Calculated properties

formula, space group, case, method, remark, result
Ba4Zr3SnP4Cl4, -, two-dimensional (2D) nanosheet, GGA-PBEsol, doubtful: the cell and its end members may not have kept one structure, alloy formation energy referenced to the corresponding BaSnPCl and BaZrPCl sheets 33.29 meV atom⁻¹
Hf3Ge2, P4/mbm, "(100) surface, 10.6 Å film", LDA, -, E_vac − E_F 4.2 eV
Ta2O5, Cmmm, "(010) surface, 19.4 Å film", LDA, -, ionization potential 5.9 eV
Fe2CoNi, P4/mmm, -, GGA-PBEsol, -, cell parameter a 2.875 Å; unit-cell edge length c 5.306 Å
In5PAs3Sb, R3m, -, PET-MAD-S 1.6 (machine-learned potential), -, volume per atom 29 Å³/atom
In3Ga2As4Sb(100) surface, Imm2, film thickness 4.2 Å, GGA-PBE, -, electron affinity 3.8 eV
In2GaAs2Sb, Cm, "neutral Sb-on-As antisite, 30-atom cell, from the pure elements", LDA, doubtful: it includes the strain energy of another functional's geometry, E_f 0.2 eV
BaSrTi2Te6, P-6m2, -, r²SCAN, doubtful: the cell and its end members may not have kept one structure, excess enthalpy over a mechanical mixture of P63/mmc BaTiTe3 and P63/mmc SrTiTe3 0.928 meV atom⁻¹